Calculated properties

hexagonal Co₃Ni (No. 194) by r2SCAN => shear modulus of elasticity 115 GPa, Young's modulus of elasticity 294 GPa
trigonal C₂Ti₃Zr (No. 164) by r2SCAN => shear modulus of elasticity 52 GPa, Young's modulus of elasticity 138 GPa
AuInTe2 (I-42d) by r²SCAN+rVV10 => shear modulus of elasticity 15.3 GPa, Young's modulus of elasticity 42 GPa
NbS₃-I by r²SCAN+rVV10 => shear modulus of elasticity 28 GPa, Young's modulus of elasticity 70 GPa
cubic Ba₂NiO₆U (No. 225) by r²SCAN+U => shear modulus of elasticity 59 GPa, Young's modulus of elasticity 153 GPa
Sc5Sb3S (P63/mcm) by r2SCAN => shear modulus of elasticity 53 GPa, Young's modulus of elasticity 132 GPa
monoclinic BK₃S₃ (No. 14) by r2SCAN => shear modulus of elasticity 7 GPa, Young's modulus of elasticity 17 GPa
orthorhombic CrNi₂S₄ (No. 74) by r2SCAN => shear modulus of elasticity 42 GPa, Young's modulus of elasticity 107 GPa
MnTh2N3 (Immm) by r2SCAN => shear modulus of elasticity 111 GPa, Young's modulus of elasticity 281 GPa
cubic Co₃Fe₅ (No. 229) by PBEsol => shear modulus of elasticity 114 GPa, Young's modulus of elasticity 291 GPa
hexagonal Ni₃Rh (No. 194) by r2SCAN => shear modulus of elasticity 67 GPa, Young's modulus of elasticity 183 GPa
monoclinic Bi₄Na₂O₇ (No. 15) by r2SCAN => shear modulus of elasticity 12 GPa, Young's modulus of elasticity 28 GPa